{"formula": "orthorhombic Ga3Rh2Y3", "sg": "Cmcm", "xc": "r2SCAN", "Y-4d N(E_F) per eV per Y atom": 0.60, "Rh-4d N(E_F) per eV per Rh atom": 0.34, "Ga-4s N(E_F) per eV per Ga atom": 0.029, "Ga-4p N(E_F) per eV per Ga atom": 0.53}
{"formula": "La3PdSi3", "sg": "Imm2", "xc": "r2SCAN", "La-5d N(E_F) per eV per La atom": 0.73, "La-4f N(E_F) per eV per La atom": 0.069, "Pd-4d N(E_F) per eV per Pd atom": 0.11, "Si-3p N(E_F) per eV per Si atom": 0.22}
{"formula": "RbNiVS3", "sg": "P21/m", "xc": "r2SCAN", "Ni-3d N(E_F) per eV per Ni atom": 1.20, "V-3d N(E_F) per eV per V atom": 1.04, "S-3p N(E_F) per eV per S atom": 0.36}
{"formula": "cubic ordered W0.875Mo0.125", "sg": "Im-3m", "xc": "r2SCAN", "W-5d N(E_F) per eV per W atom": 0.32, "Mo-4d N(E_F) per eV per Mo atom": 0.41}
{"formula": "orthorhombic Ga6LaNi6", "sg": "Immm", "xc": "r2SCAN", "La-5d N(E_F) per eV per La atom": 0.58, "La-4f N(E_F) per eV per La atom": 0.071, "Ni-3d N(E_F) per eV per Ni atom": 0.59, "Ga-4s N(E_F) per eV per Ga atom": 0.038, "Ga-4p N(E_F) per eV per Ga atom": 0.35}
{"formula": "LaRhAl4Si2", "sg": "P4/mmm", "xc": "r2SCAN", "La-5d N(E_F) per eV per La atom": 0.37, "La-4f N(E_F) per eV per La atom": 0.19, "Rh-4d N(E_F) per eV per Rh atom": 0.079, "Al-3p N(E_F) per eV per Al atom": 0.23, "Si-3p N(E_F) per eV per Si atom": 0.20}
{"formula": "La2MgP2", "sg": "P4/mbm", "xc": "r2SCAN", "La-5d N(E_F) per eV per La atom": 0.17, "La-4f N(E_F) per eV per La atom": 0.026, "P-3p N(E_F) per eV per P atom": 0.052}
{"formula": "tetragonal Al3CuLa2Pt4", "sg": "P-4m2", "xc": "r2SCAN", "La-5d N(E_F) per eV per La atom": 0.77, "La-4f N(E_F) per eV per La atom": 0.096, "Pt-5d N(E_F) per eV per Pt atom": 0.42, "Cu-3d N(E_F) per eV per Cu atom": 0.11, "Al-3p N(E_F) per eV per Al atom": 0.53}
{"formula": "trigonal NbSe4Ta2Te2", "sg": "P3m1", "xc": "r²SCAN+rVV10", "Ta-5d N(E_F) per eV per Ta atom": 0.92, "Nb-4d N(E_F) per eV per Nb atom": 0.77, "Te-5s N(E_F) per eV per Te atom": 0.003, "Te-5p N(E_F) per eV per Te atom": 0.35, "Se-4p N(E_F) per eV per Se atom": 0.11}
{"formula": "rhombohedral PdPtTe3", "sg": "R-3", "xc": "r²SCAN+rVV10", "Pd-4d N(E_F) per eV per Pd atom": 0.40, "Pt-5d N(E_F) per eV per Pt atom": 0.24, "Te-5s N(E_F) per eV per Te atom": 0.039, "Te-5p N(E_F) per eV per Te atom": 0.43}
{"formula": "rhombohedral GaIn2LaPd4", "sg": "R-3m", "xc": "r2SCAN", "La-5d N(E_F) per eV per La atom": 0.88, "La-4f N(E_F) per eV per La atom": 0.077, "Pd-4d N(E_F) per eV per Pd atom": 0.23, "In-5s N(E_F) per eV per In atom": 0.073, "In-5p N(E_F) per eV per In atom": 0.50, "Ga-4s N(E_F) per eV per Ga atom": 0.086}
{"formula": "monoclinic CoTh2", "sg": "C2/m", "xc": "r2SCAN", "Th-6d N(E_F) per eV per Th atom": 0.66, "Th-5f N(E_F) per eV per Th atom": 0.28, "Co-3d N(E_F) per eV per Co atom": 0.45}
{"formula": "hexagonal P3TeY4", "sg": "P63/mmc", "xc": "r2SCAN", "Y-4d N(E_F) per eV per Y atom": 0.31, "P-3p N(E_F) per eV per P atom": 0.039, "Te-5s N(E_F) per eV per Te atom": 0.003, "Te-5p N(E_F) per eV per Te atom": 0.027}
{"formula": "tetragonal PtSiY", "sg": "I41md", "xc": "r2SCAN", "Y-4d N(E_F) per eV per Y atom": 0.64, "Pt-5d N(E_F) per eV per Pt atom": 0.25, "Si-3p N(E_F) per eV per Si atom": 0.47}
{"formula": "orthorhombic STi2", "sg": "Pnma", "xc": "r2SCAN", "Ti-3d N(E_F) per eV per Ti atom": 0.85, "S-3p N(E_F) per eV per S atom": 0.077}
{"formula": "Sc2TeSe", "sg": "P63/mmc", "xc": "r2SCAN", "Sc-3d N(E_F) per eV per Sc atom": 0.67, "Te-5s N(E_F) per eV per Te atom": 0.003, "Te-5p N(E_F) per eV per Te atom": 0.032, "Se-4p N(E_F) per eV per Se atom": 0.018}